Calculations on a-AgGaSe2 with r2SCAN with HSE06's shift (remark: a learned potential made the glass) yield a refractive index at 1550 nm of 2.731.